(2×2)-O/Ru(0001) with 1/4 ML of O at hcp sites, reaction Hf(NMe2)4 → C8H23HfN4* + H* (by C-H scission, on the surface's metal atoms; Hf(NMe2)4 = tetrakis(dimethylamido)hafnium) at a full inhibitor layer of aniline (bound by aniline → C6H6N* + ½ H2; 4.0 per nm²), A = 1.76 nm² per cell
functional: r2SCAN+rVV10
remark: not checked against measurements
E_TS − E(separated reactants): 0.79 eV
activation energy E_a referenced to the adsorbed state: 1.51 eV
ΔE_TS, inhibited minus uninhibited surface, each at its best site: 3.33 eV

bare TiN(100), MoO2Cl2 adsorbed on a full inhibitor layer of octylphosphonic acid (bound by OctPO3H2 → PC8H18O3* + ½ H2; 5.0 per nm²), less one molecule per cell,, 1.78 nm² cell
functional: transition-state theory on rev-vdW-DF2//r2SCAN+rVV10
remark: not checked against measurements; its electronic state is in doubt; with estimated vibrations
Arrhenius desorption activation energy of the intact molecule at 400 °C: 0.57 eV
log10 of the first-order rate constant for molecular desorption in s⁻¹ at 250 °C: 10.9
log10 of the first-order rate constant for molecular desorption in s⁻¹ at 400 °C: 12.2
log10 of the first-order rate constant for molecular desorption in s⁻¹ at 550 °C: 12.9

dehydrated a-SiO2 (1.4 free OH nm⁻², strained and exposed Si), reaction C6H6N* + H2 → aniline + H* at a full inhibitor layer of aniline (bound by aniline → C6H6N* + H*; 1.4 per nm²), A = 1.45 nm² per cell
functional: r2SCAN+rVV10
remark: this method missed its lab check on layers' densities and losses; a higher saddle may lie on the way; a lower path may exist; one patch of a glass that a learned potential made; the slab has a lower form
activation energy E_a referenced to the adsorbed state: 2.35 eV
E_TS − E(separated reactants): 2.28 eV

bare W(110) slab, H2 adsorbed on a full inhibitor layer of octylphosphonic acid (bound by OctPO3H2 → PC8H18O3* + ½ H2; 5.4 per nm²), supercell area 1.48 nm², p_gas = 10 Pa
functional: transition-state theory on optB88-vdW//r2SCAN+rVV10
remark: r2SCAN+rVV10 missed its lab check on layers' densities and losses
log10(equilibrium coverage) of the molecularly adsorbed species at 250 °C, as a fraction of sites and with reactions neglected: -11.1

amorphous Al2O3 with 7.2×10¹⁴ OH/cm², reaction O-H* + InMe3 → O-InMe2* + CH4 (InMe3 = trimethylindium) at a full inhibitor layer of aniline (bound by aniline + OH* → C6H6N* + H2O; 4.5 per nm²), less one molecule per cell,, supercell area 1.11 nm², p_gas = 10 Pa
functional: transition-state theory on r2SCAN+rVV10
remark: not checked against measurements; one patch of a glass that a learned potential made; the slab has a lower form; with estimated vibrations
base-10 logarithm of the per-site net rate in s⁻¹ at 150 °C, assuming no competing reactions: -5.2
base-10 logarithm of the per-site net rate in s⁻¹ at 250 °C, assuming no competing reactions: -4.9
base-10 logarithm of the per-site net rate in s⁻¹ at 350 °C, assuming no competing reactions: -4.6

hydroxylated hexagonal La2O3(0001), with 10.0 OH per nm², reaction [C4H9S]* + Ru(EtCp)2 → EtCp* + [C4H9S]Ru(EtCp) (Ru(EtCp)2 = bis(ethylcyclopentadienyl)ruthenium) at a full inhibitor layer of butanethiol (bound by BuSH + OH* → C4H9S* + H2O; 5.8 per nm²), less one molecule per cell,, 1.20 nm² cell, gas at 10 Pa
functional: transition-state theory on optB88-vdW//r2SCAN+rVV10
remark: not checked against measurements; from a constrained structure, not a true saddle; other bonds change too; the final products' energy is unknown; the slab has a lower form; the surface has many forms, and lower ones may exist; with estimated vibrations
base-10 logarithm of the per-site net rate in s⁻¹ at 150 °C, assuming no competing reactions: -65.8
base-10 logarithm of the per-site net rate in s⁻¹ at 250 °C, assuming no competing reactions: -53.5
base-10 logarithm of the per-site net rate in s⁻¹ at 350 °C, assuming no competing reactions: -45.2

amorphous MoO3 with 4.1 OH per nm² (a model of molybdenum's native oxide), carrying the product of O-H* + Ru(EtCp)(dmpd) → O-Ru(EtCp)* + Hdmpd, reaction Ru(EtCp)* + H2 → RuH(EtCp)* + H* (with that H on an atom that held the fragment), supercell area 1.46 nm², p_gas = 10 Pa
functional: transition-state theory on HSE06-D3(BJ)//r2SCAN+rVV10
remark: not checked against measurements; from a constrained structure, not a true saddle; one patch of a glass that a learned potential made; the precursor's own reaction is doubtful; the product can fall back, so it assumes a further step that takes 1 s; with estimated vibrations
base-10 logarithm of the per-site net rate in s⁻¹ at 150 °C, assuming no competing reactions: -4.9
base-10 logarithm of the per-site net rate in s⁻¹ at 250 °C, assuming no competing reactions: -5.2
base-10 logarithm of the per-site net rate in s⁻¹ at 350 °C, assuming no competing reactions: -6.0
base-10 logarithm of the per-site net rate in s⁻¹ at 450 °C, assuming no competing reactions: -6.6

bare amorphous HfO2 substrate, reaction Ru(tmm)(CO)3 → Ru(tmm)(CO)2* + CO (Ru(tmm)(CO)3 = tricarbonyl(trimethylenemethane)ruthenium) at a full inhibitor layer of butanethiol (bound by BuSH → C4H9S* + H*; 0.8 per nm²), A = 1.19 nm² per cell
functional: HSE06-D3(BJ)//r2SCAN+rVV10
remark: not checked against measurements; from a constrained structure, not a true saddle; one patch of a glass that a learned potential made
E_TS − E(separated reactants): 0.95 eV
activation energy E_a referenced to the adsorbed state: 2.17 eV
ΔE_TS, inhibited minus uninhibited surface, each at its best site: 0.72 eV

bare Mo(110) slab, reaction MoO2Cl2 → MoO2Cl* + Cl* at a full inhibitor layer of iodoethane (bound by EtI → C2H5* + I*; 2.6 per nm²), A = 1.54 nm² per cell
functional: optB88-vdW//r2SCAN+rVV10
remark: not checked against measurements; a higher saddle may lie on the way; from a constrained structure, not a true saddle; the inhibitors move aside, over an unknown barrier
E_TS − E(separated reactants): -2.45 eV

bare Cu(111) slab, reaction [C6H6N]* + AlCl3 → Cl* + [C6H6N]AlCl2 at a full inhibitor layer of aniline (bound by aniline → C6H6N* + ½ H2; 5.4 per nm²), less one molecule per cell,, A = 1.48 nm² per cell
functional: rev-vdW-DF2//r2SCAN+rVV10
remark: not checked against measurements
E(separated products) − E(separated reactants): -0.38 eV

copper native-oxide model Cu2O(100) (5.6 bridging OH nm⁻²) with the O-MoF5* formed by O-H* + MoF6 → O-MoF5* + HF, reaction MoF5* + H2 → MoHF4* + HF, supercell area 1.43 nm², p_gas = 10 Pa
functional: transition-state theory on r2SCAN+rVV10
remark: not checked against measurements; a lower path may exist; a spin crossing wasn't calculated; other bonds change too; the precursor's own reaction is doubtful; the saddle covers only part of the step
base-10 logarithm of the per-site net rate in s⁻¹ at 150 °C, assuming no competing reactions: -13.8
base-10 logarithm of the per-site net rate in s⁻¹ at 250 °C, assuming no competing reactions: -10.0
base-10 logarithm of the per-site net rate in s⁻¹ at 350 °C, assuming no competing reactions: -7.4
base-10 logarithm of the per-site net rate in s⁻¹ at 450 °C, assuming no competing reactions: -5.6

Si0.5Ge0.5(100)-2×1 surface with one hydrogen atom bonded to each end of every dimer, reaction Ge-H* + MoCl5 → Ge-MoCl4* + HCl, A = 1.22 nm² per cell
functional: optB88-vdW//r2SCAN+rVV10
remark: r2SCAN+rVV10 missed its lab check on barriers; one random arrangement of the alloy
activation energy E_a referenced to the adsorbed state: 0.60 eV
E_TS − E(separated reactants): -0.38 eV